Calculated properties

With r2SCAN molecular dynamics, we obtain for the recoil ejection of MoO4 from the surface of monolayer of MoS2, then modified (S replaced by 2 O: 11.5 per nm²) (whole MoO₄ group kicked away from the surface along its normal, ligands shared with neighbours included, 2 Mo-O and 3 O-Mo surface bonds, Mo 1.85 Å below the topmost atom, 1.40 nm² slab cell at 0 K, single trajectory, 24.06 eV recoil) a change in potential energy ΔU at t = 9.73 fs of 2.01 eV, a change in potential energy ΔU at t = 20.14 fs of 4.49 eV, a change in potential energy ΔU at t = 30.7 fs of 5.18 eV, a change in potential energy ΔU at t = 42.78 fs of 5.89 eV, a change in potential energy ΔU at t = 57.12 fs of 7.28 eV and a change in potential energy ΔU at t = 69.76 fs of 8.26 eV. Calculations on a free-standing HfO₂ slab (parent phase: polar orthorhombic Pca21, orientation: (101), cation layers: 8) (polar axis [001], H₂O-covered surfaces (3 H₂O/36 Å² each)) with r2SCAN+rVV10 (remark: not checked against measurements; the bare film is only metastable; it may have no barrier to the lower form; sensitive to the arrangement of H; only metastable) yield a change in ionization potential relative to the bare film (from the bulk VBM, averaged over both surfaces) of -0.51 eV. Calculations on Mg on Si's site in 4H-SiC [P63mc] (4H polytype, charge +1, C3v symmetry, local vibrational mode: the highest of 3, mostly of atoms other than the defect's Mg, 2-fold degenerate, in a phonon gap) with r2SCAN yield a fraction of the mode's kinetic energy on a C atom 2.11 Å from the defect's Mg atom (larger fraction of 2 such atoms) of 0.27, a squared amplitude of the normalized mass-weighted eigenvector on a C atom 2.10 Å from the defect Mg of 0.26, a fraction of the mode's kinetic energy on a C atom 2.11 Å from the defect's Mg atom (smaller fraction of 2 such atoms) of 0.07, a mode kinetic energy fraction on the defect Mg of 0.05 and a squared amplitude of the normalized mass-weighted eigenvector on a C atom 2.15 Å from the defect Mg of 0.02. Calculations on WS₂, 5 layers, stacking sequence AbA/BcB/CaC/AcA/CaC (registry given bottom first, anions in caps) with rev-vdW-DF2 (remark: not checked against measurements; this method probably binds layers somewhat too strongly) yield an interlayer binding energy per interface of 22.71 meV Å⁻². Calculations on a single antimony adatom at a close-packed step of Al(100) with RPBE (remark: the same calculation in r2SCAN+rVV10 missed its lab check on barriers) yield a terrace hopping barrier, upper terrace of 0.611 eV, a migration barrier along the step bottom, by hopping of 0.365 eV, a descent saddle-point energy for the hop mechanism, relative to the upper-edge adsorption site of 0.759 eV, an excess energy of the hop-down transition state over the terrace-hop transition state of 0.142 eV, an Ea for step descent by exchange (initial state at the upper step edge) of 1.026 eV and a Schwoebel barrier for exchange at the step edge (descent saddle less terrace saddle) of 0.408 eV. With HISS, we obtain for Ge on Si's site near the interface of pseudomorphic Si0.75Ge0.25 on Si(001) (7.5 Å into the Si from interface 1, at a site bonded to 4 Si, Fermi level at the VBM of Si0.75Ge0.25, against Ge and Si) (remark: one site in one model; not checked against measurements) a formation energy (q = 0) of 0.01 eV. With RPBE//r2SCAN+rVV10, we obtain for the removal of one surface atom as CuF2(g) on initially clean Cu(100) after adsorption of 15.8 F atoms per nm² (cell area 1.01 nm²) (remark: not checked against measurements; a rebuilt layer, which a real surface needn't reach; an upper bound) a lowest-energy removal cost among the sites examined, any ligands taken off the surface of 1.45 eV. With ωB97M-V with measured sublimation enthalpies, we obtain for the reaction Co(Me-amd)2(g) + 3/2 chd(g) → Co(s) + 13/2 C2H4(g) + 4 HCN(g) (Me-amd: N,N'-dimethylacetamidinate, chd: 1,3-cyclohexadiene) (remark: this method missed its lab check) a reaction enthalpy at 298 K of 6.17 eV. With ωB97M-V/SMD//B3LYP-D4, we obtain for the second transition state in the aqueous cleavage of the Si-O bond of Si(OH)3-OSO2OH (a cluster model of SiO2 in sulfuric acid) by HO2⁻ (keeping its O-O bond) (3 further explicit waters, etchant at 1 mol/L, associative path; at this point: 2 H transfers) a WBI of the Si–O bond to the leaving group of 0.50, an IAO charge on the central Si atom of 1.86 e and an IAO charge on the leaving O of -0.96 e. With DLPNO-CCSD(T)/CBS//B3LYP-D4 plus ωB97M-V/SMD solvation, we obtain for SiH₃-SiH₃ + H2O in water, Si-Si bond cleavage (cluster model of silicon) (associative route in pure H₂O, 4 explicit waters in addition to the reactants) (remark: this method missed its lab check) an effective activation Gibbs energy at 25 °C (maximum rise above the lowest preceding minimum, reactants included) of 143.1 kJ mol⁻¹ and a log10 of the reaction rate per bond in 1/s from the Eyring equation for pure water at 25 °C of -12.3. Calculations on one Br atom on free-standing graphene with a divacancy whose 4 rim atoms each carry one H with HSE06-D3(BJ) on r2SCAN+rVV10 geometries (remark: r2SCAN+rVV10 missed the one such barrier measured; partly strain, at r2SCAN+rVV10's lattice constant) yield a relative energy ΔE at the permeation TS (vs. free atom) of 3.73 eV, an energy at the through-sheet transition state with respect to half a Br₂ molecule of 4.88 eV and an energy relative to an adatom on the pristine sheet, at the transition state for passing through of 4.31 eV. With optB88-vdW//rev-vdW-DF2, we obtain for SiH₃SiHSiH₃ adsorbate on the Si-terminated (011) surface of PtSi (axis setting b < a < c) precovered with 15.8 Si atoms per nm² (A = 1.58 nm²) (remark: the same calculation in rev-vdW-DF2 missed its lab check on clean surfaces; the surface itself rearranges; the layer rearranges into a lower form than its reference; the search may have missed a lower arrangement of the layer) an energy of formation from SiH₄(g) and H₂(g) of -1.29 eV and a change in E_ads with respect to the pristine surface (positive = less strongly bound) of -0.11 eV. Calculations on the gas-phase reaction W(PF3)5 → W(PF3)4 + PF3 with a collision-limit estimate on CCSD(T)//PBE0-D3(BJ) (remark: not checked against measurements) yield a maximum possible log10 k∞ at 200 °C, k∞ in s⁻¹ of -1.5, a maximum possible log10 k∞ at 300 °C, k∞ in s⁻¹ of 2.0 and a maximum possible log10 k∞ at 400 °C, k∞ in s⁻¹ of 4.5. Calculations on S on Si's site next to interstitial Ni in diamond cubic Si [Fd-3m] (charge +2, atom: Si with 3 Si at 2.35 to 2.36 Å and 1 S at 2.36 Å, 2.4 Å from the defect) with PBEsol ΔSCF on r2SCAN geometries (remark: such values missed their lab check; one k-point can split like atoms by about 0.3 eV; the frozen core may make Si's shifts 10 to 20% too large; less sure, as charge may have moved towards the hole) yield a binding-energy shift of the Si 2p photoemission peak from its position in the defect-free material of 1.30 eV. With RPBE on r2SCAN geometries, we obtain for Ga migration by the vacancy mechanism in ScAl [Pm-3m] (on Al's site, paired with a vacancy of Al, rich limits set by the pure elements or spontaneous vacancies, ignoring other compounds) (remark: the same calculation in r2SCAN missed its lab check; the whole cell distorts, so it may depend on the cell's size; an upper bound; diffusion in real samples may be far faster) an activation energy for diffusion including vacancy formation in the scandium-rich limit of 2.72 eV and an activation energy for diffusion including vacancy formation in the aluminum-rich limit of 3.58 eV. Calculations on an N atom (in C12H33HfN4, which has no bond to the surface; bonded to 2 C and Hf; one of 3 alike) of reacted Hf(NEtMe)4 (turned into C12H33HfN4 (with H from the slab, with no bond to the surface)) on Ru(0001), with a full layer of H in fcc hollows (coverage 0.63 per nm²) with r2SCAN ΔSCF on r2SCAN+rVV10 geometries (remark: its lab check passed, but had no case like this; other products may be lower; the hole is probably overscreened in this small cell) yield an EB(N 1s) (EF = 0, calibrated to one experimental line) of 398.91 eV.